vacant Ge site near the interface between a SiO<sub>2</sub> layer and the underlying Si<sub>0.5</sub>Ge<sub>0.5</sub>(001) held at the in-plane lattice constant of Si, 4.9 Å from interface 2 on the Si<sub>0.5</sub>Ge<sub>0.5</sub> side, at a site with 2 Ge and 2 Si nearest neighbours by DFT-HSE06 (remark: one site in one model; this method missed its lab check) -> isotropic Si-29 hyperfine coupling of the atom with the most spin (charge state -1) -415.0 MHz
1L Ga<sub>2</sub>SeTe<sub>2</sub> (α-In<sub>2</sub>Se<sub>3</sub> prototype, bottom→top Se-Ga-Te-Ga-Te), opposite-polarity state, independently optimized lattice, zero at the polar form with the fourfold cation beneath by DFT-r2SCAN (remark: not checked against measurements; rough, as the gap is nearly or fully closed; the gap closes away from the polar form, so it's sensitive to the k-mesh; the polar form is unstable) -> energy relative to the polar form 25.18 meV per 5-atom cell
Mg<sub>3</sub>CdTe<sub>4</sub> in P-43m, Na<sub>Cd</sub>, ordered alloy by r2SCAN+rVV10 with HSE06 band edges + a polaron self-interaction correction (remark: not converged with the cell's size; such peaks were too low in GaN; this method missed its lab check on levels) -> emission peak if radiative (electron capture at charge 0) 1.68 eV
amorphous HfO<sub>2</sub> with 6.7 F atoms/nm², surface F atom (bonded to Hf; accepting an H bond from O; 1.6 Å below the adsorbate-free surface's top heavy atom) beside intact adsorbed H2O, surface coverage 0.84 nm⁻² by PBEsol ΔSCF on r2SCAN+rVV10 geometries (remark: its lab check passed, but had no case like this; one small patch, and a learned potential made the glass; the surface is metastable, as it has a lower form; a bond of the surface opens) -> core-level F 1s binding energy (from the vacuum level of the adsorbate-free surface, calibrated to one measured line) 690.91 eV
MoSi2 in I4/mmm, free-standing 2 nm diameter [110] nanowire, 106 atoms per repeat, as Mo36Si70, 300 K, current along the wire by DFT-r2SCAN (remark: not checked against measurements; magnetic here, unlike the bulk, perhaps spuriously; functionals differ widely on its moments; its moments gain little, and may vanish with more k-points; the k-mesh may miscount a channel) -> ballistic conductance (Fermi level shifted by -0.2 eV) 8.03 G₀, ballistic conductance (Fermi level shifted by -0.1 eV) 9.19 G₀, ballistic conductance (Fermi level shifted by +0.1 eV) 10.0 G₀, ballistic conductance (Fermi level shifted by +0.2 eV) 11.7 G₀
substitutional H at a site 3.0 Å below the Mo(100) surface, H sitting off-center within the vacancy, E<sub>f</sub> of the vacancy included by rev-vdW-DF2 -> height of H above the clean surface's top atoms -4.28 Å, displacement of H from the lattice site 1.25 Å, distance from H to the nearest Mo 1.89 Å, Bader charge of H -0.37 e, largest displacement of a host atom 0.12 Å
amorphous multicomponent oxide with In, Ga and Zn cations in a mole ratio of 4:1:1, 12 Ga atoms, quenched sample no. 5, free of defects by DFT-r2SCAN (remark: not checked against measurements; a learned potential made the glass) -> mean initial-state Ga 1s binding-energy shift (of the 7 bonded to 4 O, relative to the mean of all) -0.04 eV, mean initial-state Ga 1s binding-energy shift (of the 5 bonded to 5 O, relative to the mean of all) 0.06 eV
ZnTe, migration of the fluorine interstitial, path: the lowest for long-range travel, charge -1 by DFT-HSE06 (remark: not checked against measurements) -> migration barrier 0.88 eV, migration volume (positive if pressure raises the barrier) -1.1 Å³, slope of the migration barrier with tensile biaxial strain in the (001) plane (minimum over orientations) -54 meV/%, slope of the migration barrier with tensile biaxial strain in the (001) plane (maximum over orientations) 32 meV/%, slope of the migration barrier with tensile strain under uniaxial stress along [110] (minimum over orientations) -71 meV/%, slope of the migration barrier with tensile strain under uniaxial stress along [110] (maximum over orientations) 18 meV/%
the gas-phase reaction Ru(C2H5)Cp(CO)2 + SiH3NHSiH3 → Ru(N(SiH3)2)Cp(CO)2 + C2H6, second reactant: a molecular model of an imide bridge; surface modeled: silicon nitride by PW6B95-D3(BJ)//ωB97X-D3(BJ) (remark: not checked against measurements) -> reaction enthalpy at 298 K -20.8 kJ/mol
tetragonal (P42/nmc) phase of ZrO<sub>2</sub> with cation-site Y on 6.25% of cation sites and anion-site Cl on 3.12% of anion sites, zero pressure, one Zr<sub>30</sub>Y<sub>2</sub>O<sub>62</sub>Cl<sub>2</sub> SQS by DFT-PBEsol (remark: not checked against measurements; the tetragonal cell is distorted, and is tetragonal only on average) -> theoretical band gap (counting any defect levels) 3.56 eV
InP, Sn<sub>In</sub>–C<sub>P</sub> center, in the q = 0 charge state by DFT-r2SCAN -> Bader charge of In (mean over 3 atoms 2.8 Å from the defect's centre) 0.90 e, Bader charge of P (mean over 3 atoms 3.2 Å from the defect's centre) -0.84 e, Bader charge of P (mean over 6 atoms 4.3 Å from the defect's centre) -0.83 e, Bader charge of P (mean over 2 atoms 5.1 Å from the defect's centre) -0.83 e, Bader charge of In (mean over 3 atoms 5.3 Å from the defect's centre) 0.83 e, Bader charge of In (mean over 2 atoms 5.9 Å from the defect's centre) 0.82 e
Os_1 on Fe(100) by r2SCAN+rVV10 (remark: this method missed its lab check on metal adatoms) -> adsorption energy from the free atom (negative if bound) -6.560 eV
second transition state in the aqueous oxidation of the Si-Si bond of SiH(OH)-SiH2 in the ring SiH(OH)(SiH2)5 (a cluster model of amorphous silicon) by H2O2, 3 further explicit waters, etchant at 1 mol/L, multistep oxidation; at this point: Si-O forms, Si-Si breaks, O-O breaks and 2 H transfers by B3LYP-D4/C-PCM -> Si-Si distance (bond to the leaving group) 2.468 Å, magnitude of the imaginary frequency 267 cm-1
amorphous As2Se3, one NH3 molecule, at one cell's bottleneck, centred 1.48 Å from the nearest atom of the undisturbed glass, closest contact H to Se 2.31 Å by transition-state theory on r2SCAN+rVV10 (remark: not checked against measurements; a learned potential made the glass; may hold only below about 10^4 Pa; one of the path's saddles is unconfirmed, so the barrier may be too low; a lower path may be missing; uncertain by an order of magnitude or more; a real film may be far more permeable) -> log10 of the permeability in mol/(m s Pa) (that cell's, dilute gas, 25 °C) -25.7
N vacancy with added H near the interface of SiO<sub>2</sub> on the polar faces of GaN, 5.9 Å deep in GaN, interface 2, N-face (000-1) GaN/SiO<sub>2</sub> by DFT-HSE06 (remark: one site in one model; a metastable level; the passivant doesn't stay bonded at the defect; an unsure charge correction; its depth differs with its charge; this method missed its lab check) -> transition level above valence band of GaN (+4/+3) 0.74 eV
In_3 on clean distorted-cubic TaN(100), lowest-energy geometry found, no chemical reaction with the support by DFT-PBEsol (remark: the same calculation in r2SCAN+rVV10 missed its lab check; a soft, vacancy-free slab, unlike the real crystal) -> binding energy per atom against isolated adatoms (positive if bound) 0.26 eV, energy to detach one atom as an isolated adatom 0.32 eV, binding energy per atom against free atoms (positive if bound) 2.69 eV